Task: estimate the RPBE//r²SCAN+rVV10 result for the etch step (*Si)SiF3 + F2(g) → *SiF + SiF4(g) (F2 breaking the last Si-Si back bond; once the site has reacted with 2 F2) on Si(111), with one F on each top Si atom (1.15 nm² cell) (remark: r2SCAN+rVV10 missed its lab check on barriers; a higher saddle may lie on the way; a lower path may exist; an adsorbed atom starts beneath the surface; other bonds change too; the etchant has already bound at the start; the saddle may be that of another motion).
Answer: activation barrier (from an intermediate) 1.27 eV and transition-state energy (relative to the separated reactants) 0.54 eV

Task: estimate the RPBE//rev-vdW-DF2 result for the reaction Zr(CH3)* → Zr(CH2)* + H* on Si-terminated ZrSi2(021) (axes c < a < b) (remark: this method puts whole depositions too far uphill).
Answer: reaction energy (each species adsorbed separately) 0.35 eV

Q: What does r2SCAN meta-GGA give for Na_i in amorphous Ta3N5 (q = +1, average of the lowest-energy sites of the cells) (remark: this method missed its lab check; a learned potential made the glass)?
A: The distance from Na to its nearest atom is 2.37 Å.

Q: What does HSE06 hybrid DFT give for a Fe_{Sn} center in rutile SnO2 (charge -1, spin 5/2, about D2h symmetry, nucleus: Sn with 6 O at 2.05 to 2.07 Å, 4.76 Å from the atom with the most spin, mean of 4 alike) (remark: the isotropic part lacks core polarization)?
A: The isotropic ¹¹⁹Sn hyperfine coupling a is 0.65 MHz and the axial ¹¹⁹Sn hyperfine coupling b (A∥ = a + 2b) is -0.25 MHz.

Task: estimate the HISS result for O-vacancy defect in a-In-Ga-Zn-O of metal composition In:Ga:Zn = 10:1:1 (atomic) (177-atom model no. 6) (remark: a learned potential made the glass; not checked against measurements; corrected for the glass's own relaxation).
Answer: long-range migration barrier from the deepest site (charge +2) 0.96 eV

Q: What does PBE0-D3(BJ)//ωB97X-D3(BJ) give for the removal of one hydrogen atom from an isolated HfH2Cl2 molecule to leave HfHCl2 (remark: not checked against measurements)?
A: The bond dissociation energy at 0 K is 3.17 eV.

Task: estimate the LAK result for MgZr2 (space group R-3m, #166) (geometry optimized at the r²SCAN level).
Answer: product ρλ of resistivity and mean free path (constant mean free path, along a) 14.7 ×10⁻¹⁶ Ω m², product ρλ of resistivity and mean free path (constant mean free path, along c) 108 ×10⁻¹⁶ Ω m² and product ρλ of resistivity and mean free path (constant mean free path, from the conductivity's mean over directions) 20.6 ×10⁻¹⁶ Ω m²

Q: What does r2SCAN meta-GGA give for an O atom (bonded to 1 Ga and 2 Zn; 3.12 Å from the defect) at an O vacancy (charge 0; the missing O was bonded to 1 Ga and 3 Zn; nearest metals Zn at 1.3 Å, Zn at 1.6 Å, Zn at 1.8 Å, Ga at 2.3 Å and Zn at 3.3 Å) in a-GaZnO (Ga:Zn = 1:5) (remark: not checked against measurements; a learned potential made the glass; with the core hole its sign may differ)?
A: The initial-state O 1s binding-energy shift (relative to its element's mean in the defect-free film) is -0.74 eV and the initial-state O 1s binding-energy shift (relative to the same atom without the defect) is 0.12 eV.

Q: What does r²SCAN+rVV10 give for a (210) slab in vacuum with 16 cation layers cleaved from bulk rock-salt MgO (space group Fm-3m) (2 by 1 cell, each surface having taken up 2 H2O for every 39 Å²) (remark: not checked against measurements)?
A: The effective coordination number in cation layer 1 (counted from the surface, mean of both faces) is 4.8, the effective coordination number in cation layer 2 (counted from the surface, mean of both faces) is 5.8, the effective coordination number in cation layer 3 (counted from the surface, mean of both faces) is 6.0, the effective coordination number in cation layer 4 (counted from the surface, mean of both faces) is 6.0, the effective coordination number in cation layer 5 (counted from the surface, mean of both faces) is 6.0 and the effective coordination number in cation layer 6 (counted from the surface, mean of both faces) is 6.0.

Q: What does r2SCAN meta-GGA give for polar Pca2₁ HfO2 with cation-site fractions of 12.5% In and 12.5% Nb (fully relaxed, one Hf24In4Nb4O64 SQS, lowest unconstrained polarization switching pathway found for 32 f.u.) (remark: not checked against measurements; the saddle is unconfirmed)?
A: The switching barrier is 27.8 meV per formula unit.

Q: What does DFT (PBEsol) give for Au migration by the vacancy mechanism in Cu (space group Fm-3m) (path: the lowest for long-range travel, on Cu's site, paired with a vacancy of Cu) (remark: a rival form or path lies close; this method missed its lab check)?
A: The lowest principal value of the saddle's elastic dipole less the ground state's orientation average (positive if it expands the crystal) is -3.5 eV, the middle principal value of the saddle's elastic dipole less the ground state's orientation average (positive if it expands the crystal) is 0.7 eV and the highest principal value of the saddle's elastic dipole less the ground state's orientation average (positive if it expands the crystal) is 5.4 eV.

Q: What does PBEsol ΔSCF on HSE06 geometries give for the mean line of the regular In atoms inside the In0.5Ga0.5P in a stack of pseudomorphic In0.5Ga0.5P on GaAs(001) (remark: one small model of the interface; the alloy is an ordered stand-in)?
A: The difference of the In 3d binding energy from that of gaseous InCl3 (the solid's counted from the valence band maximum of GaAs, and the gas's from the vacuum level) is -8.95 eV.